DFT results

We ran r²SCAN on a (11-20)-oriented trigonal Al2C2Hf3V surface (#156) (7.9 Å thick layer) (remark: doubtful) and found that its surface energy σ is 2.27 J/m^2. We ran HSE on the (0001) surface of Sc4IrNi2 (R-3m) (7.2 Å film) (remark: doubtful: it includes the strain energy of another functional's geometry) and found that its surface energy σ is 1.03 J/m^2. We ran HSE on a (010)-oriented monoclinic O3SnTi surface (#11) (7.5 Å thick layer) and found that its surface energy σ is 0.37 J/m^2. When the (11-20) surface of Rb2HfF6 (P-3m1) (6.1 Å film) is calculated with PET-MAD-S 1.6 (machine-learned potential), the surface energy σ is 0.37 J/m^2. We ran BEEF-vdW on the (001) surface of TiAgIn (C2/m) (9.6 Å film) (remark: doubtful: it includes the strain energy of another functional's geometry) and found that its surface energy σ is 1.01 J/m^2. When a (110)-oriented cubic MgNi2Zr surface (#225) (8.7 Å thick layer) is calculated with DFT-LDA (remark: doubtful: it includes the strain energy of another functional's geometry), the surface energy σ is 1.71 J/m^2. When the (10-10) surface of TiPdIn (P63/mmc) (8.0 Å film) is calculated with HSE (remark: doubtful: it includes the strain energy of another functional's geometry), the surface energy σ is 1.77 J/m^2. We ran DFT-LDA on the (11-20) surface of CaTaN2 (R-3m) (9.4 Å film) (remark: doubtful: it includes the strain energy of another functional's geometry) and found that its surface energy σ is 2.33 J/m^2. We ran SevenNet-l3i5 (machine-learned potential) on the (11-20) surface of BaCu (R-3m) (8.7 Å film) and found that its surface energy σ is 0.33 J/m^2. We ran r²SCAN on a (11-20)-oriented rhombohedral Br6Li2RbSb surface (#148) (10.3 Å thick layer) (remark: doubtful: it includes the strain energy of another functional's geometry) and found that its surface energy σ is 0.16 J/m^2. We ran HISS on the (100) surface of AuAg2Sn (I-4m2) (6.5 Å film) (remark: doubtful: it includes the strain energy of another functional's geometry) and found that its surface energy σ is 0.79 J/m^2. When a (110)-oriented tetragonal CaMg5Y4 surface (#123) (10.7 Å thick layer) is calculated with HSE (remark: doubtful: it includes the strain energy of another functional's geometry), the surface energy σ is 0.93 J/m^2. When the (001) surface of SrOsO3 (C2/m) (8.2 Å film) is calculated with DFT-LDA (remark: doubtful: it includes the strain energy of another functional's geometry), the surface energy σ is 1.24 J/m^2. We ran EAM (force field) on the (110) surface of TaPt (P4/mmm) (17.8 Å film) and found that its surface energy σ is 1.99 J/m^2. When a (11-20)-oriented trigonal AlCu2 surface (#164) (8.2 Å thick layer) is calculated with MS-B86bl (remark: doubtful: it includes the strain energy of another functional's geometry), the surface energy σ is 1.41 J/m^2. We ran GGA-PBEsol on a (101)-oriented tetragonal Al2Co3W surface (#123) (5.3 Å thick layer) and found that its surface energy σ is 3.13 J/m^2. We ran r2SCAN+rVV10 on a (010)-oriented monoclinic CaSe3Sn2 surface (#12) (12.7 Å thick layer) and found that its surface energy σ is 0.54 J/m^2. When a (11-20)-oriented trigonal Ge7Nb10 surface (#162) (7.8 Å thick layer) is calculated with r2SCAN+rVV10 (remark: doubtful: it includes the strain energy of another functional's geometry), the surface energy σ is 2.46 J/m^2. When the (110) surface of YNpSb2 (P4/mmm) (6.1 Å film) is calculated with MS1, the surface energy σ is 0.59 J/m^2. We ran LDA+U on the (100) surface of Rb2NaMnF6 (I4/mmm) (11.7 Å film) (remark: doubtful: it includes the strain energy of another functional's geometry) and found that its surface energy σ is 0.53 J/m^2. We ran GGA-PBEsol on a (10-10)-oriented hexagonal CuIn surface (#191) (10.7 Å thick layer) and found that its surface energy σ is 1.05 J/m^2. When a (11-20)-oriented rhombohedral AlCoCu6 surface (#166) (6.0 Å thick layer) is calculated with HSE (remark: doubtful: it includes the strain energy of another functional's geometry), the surface energy σ is 1.44 J/m^2. When a (110)-oriented cubic CuMgPd2 surface (#225) (8.6 Å thick layer) is calculated with GGA-PBEsol, the surface energy σ is 1.48 J/m^2. When the (10-11) surface of corundum-type V2O3 (R-3c) (7.9 Å film) is calculated with r2SCAN+D3(BJ) (remark: doubtful), the surface energy σ is 2.10 J/m^2. We ran SevenNet-0 (machine-learned potential) on a (11-20)-oriented trigonal In3Ni2 surface (#164) (6.5 Å thick layer) and found that its surface energy σ is 0.67 J/m^2. When a (100)-oriented orthorhombic thallium nickelate surface (#62) (10.6 Å thick layer) is calculated with PET-OMat-S (machine-learned potential), the surface energy σ is 0.92 J/m^2. We ran GGA-PBEsol on a (010)-oriented orthorhombic Si6TaVW surface (#42) (7.9 Å thick layer) and found that its surface energy σ is 2.37 J/m^2. We ran HSE03+SOC on the (110) surface of RhNiAl2 (Fm-3m) (4.1 Å film) (remark: doubtful: it includes the strain energy of another functional's geometry) and found that its surface energy σ is 1.79 J/m^2. When a (001)-oriented tetragonal Au8Sn surface (#139) (6.1 Å thick layer) is calculated with GGA-PBEsol, the surface energy σ is 1.03 J/m^2. When a (110)-oriented tetragonal AgAlLa4 surface (#123) (5.4 Å thick layer) is calculated with r²SCAN, the surface energy σ is 0.72 J/m^2. We ran r²SCAN on the (001) surface of YAgSnTe3 (P21/m) (9.4 Å film) and found that its surface energy σ is 0.27 J/m^2. When a (010)-oriented monoclinic Nb3Ti7 surface (#12) (9.2 Å thick layer) is calculated with GGA-PBEsol, the surface energy σ is 2.02 J/m^2.